Calculated properties

Co3 Fe1 Ni3 (P63/m), biaxially strained by -3.6% in the (0001) plane, cell otherwise fixed
functional: EAM (force field)
total energy per atom referenced to zero strain: 42.64 meV/atom
direction-averaged in-plane stress σip (positive for tension): -18.91 GPa

silver thioaluminate (AgAlS2) (P3m1), under uniaxial strain of -0.5% in the [11-20] direction
functional: PBEsol
total energy per atom referenced to zero strain: 0.158 meV/atom
σ_uniaxial (tensile > 0): -0.547 GPa